Calculated properties

Compound  System  Theory  Remark  Result
amorphous In-Ga-Zn-O (In:Ga:Zn = 4:1:1)  O atom (bonded to 2 In and 1 Ga; to 3 In and 1 Ga without the defect; 3.72 Å from the defect) at interstitial H (charge -1; as a hydroxyl; nearest metals Ga at 2.4 Å, In at 2.6 Å, In at 2.7 Å, In at 2.8 Å and In at 3.2 Å)  DFT-r2SCAN  such values missed their lab check; a learned potential made the glass; metals trap two of the electrons, and in HSE06 such forms are almost never as stable as charge +1; includes a lasting rearrangement of the glass  quadrupole coupling C_Q of ¹⁷O 4.84 MHz; field-gradient asymmetry η 0.64
reactant complex of the gas-phase reaction MoCl5 + cyclo[NHSiH2NHSiH2] → Mo(cyclo[NSiH2NHSiH2])Cl4 + HCl  doublet; second reactant: a molecular model of a silazane ring of two Si; surface modeled: silicon nitride  ωB97X-D3(BJ)  -  Mo-Cl distance (bond that the reaction breaks) 2.30 Å; Mo-Cl Mayer bond order (bond that the reaction breaks) 1.11; H-N distance (bond that the reaction breaks) 1.02 Å; H-N Mayer bond order (bond that the reaction breaks) 0.88; Mo-N distance (bond that the reaction forms) 2.22 Å; Mo-N Mayer bond order (bond that the reaction forms) 0.47
amorphous In-Ga-Zn oxide (In:Ga:Zn = 4:2:3)  O atom (bonded to 1 In and 3 Zn; 3.94 Å from the defect) at an O vacancy (charge +2; the missing O was bonded to 1 In, 1 Ga and 1 Zn; nearest metals Zn at 2.1 Å, Ga at 2.4 Å, In at 2.5 Å, In at 3.0 Å and Zn at 3.0 Å)  DFT-r2SCAN  such values missed their lab check; a learned potential made the glass  quadrupole coupling C_Q of ¹⁷O -2.77 MHz; field-gradient asymmetry η 0.81
α-cristobalite SiO2(101) with 4.9 single silanols per nm²  reaction O-AlMe2* + H → O-AlMe(CH2)* + H2 (hydrogen abstraction by a radical; following O-H* + AlMe3 → O-AlMe2* + CH4; the grafted Al is bonded to one O and one OH of the surface), 1.63 nm² cell  transition-state theory on RPBE//r2SCAN+rVV10  not checked against measurements  log10 of the rate of crossing the barrier in s⁻¹ (from the gas at 1 Torr, per free site, 100 °C) 3.1; log10 of the rate of crossing the barrier in s⁻¹ (from the gas at 1 Torr, per free site, 200 °C) 3.6; log10 of the rate of crossing the barrier in s⁻¹ (from the gas at 1 Torr, per free site, 300 °C) 3.9; log10 of the rate of crossing the barrier in s⁻¹ (from the gas at 1 Torr, per free site, 400 °C) 4.1